{"compound": "hydroxylated α-cristobalite SiO2(101) (single silanols, 4.9 OH/nm²)", "system": "band of the bend of OH bonded to Hf and Si (one mode per cell) at the reacting site after the step O-H* + Hf(NEtMe)4 → O-Hf(NEtMe)3* + HNEtMe, cell area 1.6 nm²", "method": "rev-vdW-DF2", "remark": "not checked against measurements; the product may have lower forms", "out-of-plane IR intensity per cell [km/mol]": 33}
{"compound": "clean Si(111)-2×2 with adatoms", "system": "band of the Si-H stretch of SiH bonded to four Si (one mode per cell) at the reacting site after the step SnH4(g) → SnH3* + H* (at an adatom and the nearest rest atom (bare Si and bare Si)), cell area 1.5 nm²", "method": "GGA-PBEsol", "remark": "not checked against measurements; the product may have lower forms; rough, from few k-points", "infrared intensity per cell, sum of the two in-plane polarizations [km/mol]": 0.7}
{"compound": "β-phase Si3N4 (0001) surface with areal densities of 6.0 NH2/nm² and 6.0 NH/nm²", "system": "band of the rock of CH3 bonded to Si (2 modes per cell) at the reacting site after the step N-H* + SiMe2(NMe2)2 → N-SiMe(NMe2)2* + CH4, cell area 1.5 nm²", "method": "rev-vdW-DF2", "remark": "not checked against measurements; the product may have lower forms", "out-of-plane IR intensity per cell [km/mol]": 13}
{"compound": "hydroxylated α-Al2O3(0001) surface with 15.3 bridging OH groups per nm²", "system": "band of the rock of CH3 bonded to Si (mixed with the bend of OH bonded to two Al; the highest in wavenumber of 3 such; 4 modes per cell) at the reacting site after the step O-H* + SiMe3(NMe2) → O-SiMe3* + HNMe2, cell area 1.4 nm²", "method": "r²SCAN+rVV10", "remark": "not checked against measurements; the product may have lower forms", "out-of-plane IR intensity per cell [km/mol]": 46}